Simulation summary

HSEsol gives In3Ga3P5Bi in Cm a hole conductivity effective mass (directional harmonic mean) of 0.144 m0.

PBEsol predicts that hexagonal sodium phosphide in P6_3/mmc has a hole conductivity effective mass (directional harmonic mean) of 0.227 m0, a G_H of 15.32 GPa, an E_Hill of 38.41 GPa, a C11 of 51.24 GPa and a C12 of 20.95 GPa.

r2SCAN gives Sc4N2O3 in C2/m (remark: doubtful) a hole conductivity effective mass (directional harmonic mean) of 3.060 m0.

PBEsol predicts that K3NbO4 in Imm2 (remark: doubtful) has a hole conductivity effective mass (directional harmonic mean) of 3.735 m0.

vdW-DF3-opt2 predicts that ordered Hf0.75Zr0.25O2 in P2/m has a hole conductivity effective mass (directional harmonic mean) of 1.960 m0.

mBJ gives Cd3HgSTe3 in Pm a hole conductivity effective mass (directional harmonic mean) of 0.313 m0.

rVV10 predicts that CaGeBr4 in C2/m (remark: doubtful) has a hole conductivity effective mass (directional harmonic mean) of 1.012 m0.

TASK gives MgSnN2 in P3m1 (remark: doubtful) a hole conductivity effective mass (directional harmonic mean) of 0.474 m0.

LDA predicts that CaMgRb2I6 in Pm (remark: doubtful) has a hole conductivity effective mass (directional harmonic mean) of 1.198 m0.

PBEsol predicts that KAgCdS2 in P2/c has a hole conductivity effective mass (directional harmonic mean) of 0.963 m0, a G_H of 8.79 GPa, an E_Hill of 23.19 GPa, a polycrystalline Poisson's ratio ν (Hill average) of 0.320 and a polycrystalline P-wave velocity of 2.805 km/s.

PBEsol+D3 predicts that antimony selenoiodide in P6_3mc has a hole conductivity effective mass (directional harmonic mean) of 0.787 m0.

MS-PBEl predicts that NaLiH2S2 in C2 has a hole conductivity effective mass (directional harmonic mean) of 1.747 m0.

r2SCAN predicts that Ga2Al2As3Bi in Fmm2 has a hole conductivity effective mass (directional harmonic mean) of 0.129 m0.

SG4 predicts that Cu2GaAlO4 in Pmma (remark: doubtful) has a hole conductivity effective mass (directional harmonic mean) of 2.258 m0.

PBEsol gives Ba3Al2MoO9 in P-3m1 (remark: doubtful: two programs disagree under PBEsol) a hole conductivity effective mass (directional harmonic mean) of 1.411 m0.

r2SCAN predicts that Cd8S2Te3Se3 in P1 has a hole conductivity effective mass (directional harmonic mean) of 0.298 m0, an ω_max(Γ) of the simulation cell of 262.9 1/cm and a mixing energy relative to Cd4SSe3 and Cd4STe3 in the Pmn21 structure of 5.856 meV/atom.